formula & space group & functional & surface energy [J/m2] \\
\hline
Ce$_{3}$FeC$_{3}$(112) surface & #63 & r2SCAN & 1.25 \\
Bi$_{3}$AuO$_{6}$(110) surface & #10 & r2SCAN & 0.40 \\